DFT results

DFT (LDA) predicts that the (110) surface of Au4Si (space group C2221) (14.0 Å film) has a WF of 5.02 eV.
DFT (PBEsol) predicts that an Au6Ag5Ge(010) slab (space group C2/m) (8.6 Å thick layer) has a WF of 4.59 eV.
DFT (r2SCAN) gives a TaCu2Al(110) slab (space group P4/mmm) (4.0 Å thick layer) a WF of 4.29 eV.
DFT (r2SCAN) predicts that a Hf2Nb3TiC6(110) slab (space group C2/m) (9.0 Å thick layer) has a WF of 3.36 eV.
r²SCAN+rVV10 predicts that a SrRuGe3(10-10) slab (space group P63/mmc) (10.6 Å thick layer) has a WF of 3.68 eV.
DFT (PBEsol) gives the (11-20) surface of Mn3Fe3Co (space group R3m) (6.1 Å film) (remark: not the ground state; doubtful) a WF of 4.14 eV.
hybrid DFT (HSE06) predicts that Zn substituting for Ga in a sheet of BiSb2GaSe6 (1 in 4) (remark: doubtful) has a WF of 5.80 eV.
AM05 gives a (010) film of Rh3CuZn2 (≈13-Å-thick layer, film plane {110} in the underlying cubic frame) (remark: doubtful) a WF of 4.71 eV.
rMS-RPBEl predicts that the (11-20) surface of AuInBi (space group P63mc) (6.7 Å film) has a WF of 4.22 eV.
HSEsol predicts that a Mo4Cr5(110) slab (space group I4/mmm) (6.3 Å thick layer) has a WF of 4.98 eV.
DFT (r2SCAN) gives a (110) film of Mn2FeGa (about 8 Å thick, with tin in place of the outermost gallium) (remark: doubtful) a WF of 4.48 eV.
HSEsol predicts that an Ir2Si(100) slab (space group Pnma) (13.1 Å thick layer) has a WF of 5.01 eV.